We ran RPBE at r²SCAN's lattice on a complex of oxygen in an interstitial position and a substitutional indium impurity in Si (charge +1, Cs symmetry, local vibrational mode: the 2nd highest of 2, mainly a stretch of Si-O) (remark: the structure may be metastable in r2SCAN) and found that its harmonic wavenumber (64-site cell, one k-point) is 591 cm-1.